## mono-Cl-terminated Ge(100)-(2×1) (one Cl bonded to each dimer atom), etch step (*Ge)GeCl3 + H(g) → *Ge• + GeHCl3(g) (H• breaking the last Ge-Ge back bond; once the site has reacted with 2 Cl2), surface unit cell of 1.28 nm²
transition-state theory on r²SCAN+rVV10 results
remark: this method missed its lab check on barriers; includes the strain of a crowded layer; semilocal DFT tends to lower or remove radicals' barriers
log10 of the rate of crossing the barrier in s⁻¹ (from the gas at 1 Torr, per free site, 25 °C): 1.7
log10 of the rate of crossing the barrier in s⁻¹ (from the gas at 1 Torr, per free site, 250 °C): 3.2
log10 of the rate of crossing the barrier in s⁻¹ (from the gas at 1 Torr, per free site, 600 °C): 4.0

## bare Ru(0001) surface, Ga atom (bonded to 3 C, and to 3 Ru of the surface) of intact adsorbed GaMe3, coverage = 0.99/nm2
r²SCAN on r²SCAN+rVV10 geometries results
remark: at best metastable, as a reacted form is lower
Bader charge of Ga (ground state): 1.06 e
Bader charge of Ga (with the core hole, counting its charge): 1.16 e
adsorbate's gain of Bader electrons with the core hole (which overstates the charge transfer): 0.76

## Hf₀.₅Zr₀.₅O₂:(Ba,Ta) in the polar Pca2₁ phase, on 6.25% and 12.5% of cation sites respectively, no applied stress, one SQS realization with cell contents Hf₁₃Zr₁₃Ta₄Ba₂O₆₄
r2SCAN results
remark: not checked against measurements
theoretical band gap (counting any defect levels): 3.6 eV

## Mg-In compound MgIn₃ (space group Pm-3m)
r2SCAN results
remark: not checked against measurements
share of the Fermi surface area (closed electron pockets): 69 %
share of the Fermi surface area (closed hole pockets): 31 %

## atomic H adsorbed on Al/Sc-terminated Al3Sc(111) precovered with 16.4 Al per nm², 1.16 nm² surface supercell
rev-vdW-DF2 results
remark: this method missed its lab check on clean surfaces; the surface itself rearranges
formation energy (against H2(g)): -0.36 eV
change in adsorption energy from the clean surface (positive if weaker): 0.08 eV

## Dy:HfO₂ in the antipolar Pbca phase, 18.8 cation% Dy, with compensating V_O on 4.69% of O sites, no applied stress, one SQS realization with cell contents Hf₂₆Dy₆O₆₁
r²SCAN+rVV10 results
remark: not checked against measurements; a more distorted form of the stress-free antipolar phase is lower; 4f levels left out
theoretical band gap (counting any defect levels): 4.5 eV

## hydrolytic Si–N scission by the acid H₃O⁺(aq) in a Si(NH₂)₂F-NHSiH₃ cluster representing silicon nitride, 3 additional explicit water molecules, 1 M etchant, associative mechanism
PBE0-D3(BJ)/SMD//B3LYP-D4 results
remark: this method missed its lab check; probably overstates the barrier, as another protonated group would leave first; ωB97M-V's Si-N barriers are far below those from measured etch rates
Gibbs energy barrier at 25 °C (largest rise from the reactants or any minimum reached first): 30.3 kJ/mol
log10 of the Eyring rate per bond in s⁻¹ (25 °C, 1 mol/L of etchant): 7.5

## gaseous IrCp(SMe2), name: (cyclopentadienyl)(dimethyl sulfide)iridium
binary-encounter-Bethe (BEB) theory on Hartree-Fock orbitals with an ωB97M-V threshold results
remark: not checked against measurements; Hartree-Fock's electronic state may differ from DFT's; a ground state's spin is unsure
electron-impact ionization rate coefficient (Maxwellian electrons, kT = 2 eV): 2.4e-15 m³/s
electron-impact ionization rate coefficient (Maxwellian electrons, kT = 3 eV): 1.2e-14 m³/s
electron-impact ionization rate coefficient (Maxwellian electrons, kT = 5 eV): 5.3e-14 m³/s
electron-impact ionization rate coefficient (Maxwellian electrons, kT = 10 eV): 2.2e-13 m³/s

## the aqueous reaction HF + Si(NH2)3(OSiH3) → SiF(NH2)3 + SiH3(OH), undissociated molecules at 1 mol/L in pure water, no explicit solvent
LC-ωPBE-D3(BJ)/SMD//B3LYP-D4 results
remark: checked against only a few measurements; the continuum hydrates HF too weakly
Gibbs energy of reaction at 25 °C: -37.2 kJ/mol

## beta-Ga2O3 (space group C2/m), Mg on Ga's site next to interstitial H, charge 0, at a 6-fold site of Ga, C1 symmetry, atom: the defect's H, with 1 O as neighbours
r2SCAN results
distance H···O (to the nearest acceptor that the O-H faces): 1.91 Å
distance O···O (to the nearest acceptor that the O-H faces): 2.84 Å
angle O-H···O (to the nearest acceptor that the O-H faces): 157 degrees

## HCl adsorbed on the silicon-terminated (112) face of tetragonal MoSi₂ already carrying 7.3 silicon adatoms per square nanometer, 1.24 nm² surface supercell
RPBE//rev-vdW-DF2 results
remark: the same calculation in rev-vdW-DF2 missed its lab check on clean surfaces; the search may have missed a lower arrangement of the layer
adsorption energy (negative if bound): 0.06 eV
change in adsorption energy from the clean surface (positive if weaker): 0.05 eV

## InGaZnO₄ glass, reaction Ga-O + H2 → Ga-H + H-O of one molecule with one Ga-O bond, at one 1.84 Å bond picked for a low product, with the attacked Ga bonded to 4 O, and the leaving O to 2 Ga and 1 Zn at angles of 89° and 96° to the bond, before the molecule comes
r²SCAN+rVV10 results
remark: a learned potential made the glass
Bader charge of the attacked Ga: 1.86 e
Bader charge of the leaving O: -1.28 e

## fluorine replacing one titanium atom 2.8 Å below the C54 TiSi₂(131) surface terminated by silicon and titanium, a < b < c setting, F relaxes off-site
rev-vdW-DF2 results
remark: this method missed its lab check on pure metals; a host atom moved far off its site
substitution energy (F taken from gaseous HF minus ½ H2, Ti returned to solid Ti): 3.76 eV

## diffusion of the Ni self-interstitial along the (110) twin boundary in MnP-type NiSi
RPBE results
remark: not checked against measurements
segregation energy from the same defect in bulk NiSi (negative if bound): -0.09 eV

## amorphous SiO2 of low density, reaction Si-O + HF → Si-F + H-O of one molecule with one Si-O bond, at one 1.62 Å bond picked for a low transition state, with the attacked Si bonded to 4 O, and the leaving O to 2 Si at an angle of 129° to the bond
r²SCAN+rVV10 results
remark: this method missed its lab check on reaction energies; the glass is a bond-switching model; the attacked bond doesn't fully break
free energy of reaction (each gas at 1 bar, 25 °C): 0.43 eV
free energy of reaction (each gas at 1 bar, 400 °C): 1.00 eV
free energy of reaction (each gas at 1 bar, 900 °C): 1.74 eV

## the gas-phase reaction Nb(SiMe3)Cl4 → NbCl4 + SiMe3
a collision-limit estimate on ωB97M-V//PBE0-D3(BJ) results
remark: not checked against measurements
log10 of an upper bound on the high-pressure rate constant in s⁻¹ (200 °C): 1.9
log10 of an upper bound on the high-pressure rate constant in s⁻¹ (300 °C): 4.8
log10 of an upper bound on the high-pressure rate constant in s⁻¹ (400 °C): 6.9